When zinc molybdate (C2/c) is calculated with PBEsol, the effective mass of electrons is 1.68 mₑ.

When Sr2MgBN3 (P4/mmm) is calculated with PBEsol+SOC, the effective mass of electrons is 0.17 mₑ.

When Mg2SnSe4 (I-42m) is calculated with MS-PBEl, the effective mass of electrons is 0.34 mₑ.

When NaLiZrF6 (P312) is calculated with r²SCAN+D3(BJ) (remark: doubtful), the effective mass of electrons is 5.84 mₑ.

We ran r2SCAN on CsRbPdH4 (P-4n2) and found that its effective mass of electrons is 1.06 mₑ.

When K4Cu4SeS3 (Imm2) is calculated with r2SCAN, the effective mass of electrons is 0.18 mₑ.

When NaYSeTe (I212121) is calculated with r2SCAN (remark: doubtful: it relaxed to a cell whose proportions differ from the given one's by over 8%), the effective mass of electrons is 2.21 mₑ.

When BeCuAlSe3 (Cm) is calculated with PBEsol, the effective mass of electrons is 0.16 mₑ.

When SrScInSnO6 (R3) is calculated with PBEsol, the effective mass of electrons is 0.33 mₑ.

We ran BLYP+SOC on Fr2Cs2CuBr3 (Cmmm) and found that its effective mass of electrons is 0.57 mₑ.

When LiNbS3 (R3c) is calculated with MS2, the effective mass of electrons is 0.62 mₑ.

We ran r2SCAN on Li3VS3Se (R3m) and found that its effective mass of electrons is 2.22 mₑ.

We ran r²SCAN+rVV10 on SnPb3Cl4I4 (P1) and found that its effective mass of electrons is 0.43 mₑ.

When YInSe3 (R3c) is calculated with r²SCAN+D3(BJ), the effective mass of electrons is 0.30 mₑ.

When Cu2TlAlSeS3 (P1) is calculated with HSE06, the effective mass of electrons is 0.17 mₑ.

We ran GAM on AuC4N3 (Ima2) (remark: doubtful) and found that its effective mass of electrons is 2.96 mₑ.